tetragonal GeSc2Te4 (100) [No. 119], d_slab = 11.7 Å | hybrid DFT (HSE06) | electron affinity: 3.98 eV
AlTaO4 [Pbcn], (010) surface, 16.9 Å film | DFT (PBE) | electron affinity: 3.75 eV
TiO2, (100) slab, ≈9-Å-thick layer | hybrid DFT (HSE06) | electron affinity: 4.81 eV
Bi2SbAsSeTe5 [Pm], sheet, 1 layer | PBE+D3(BJ) | electron affinity: 4.46 eV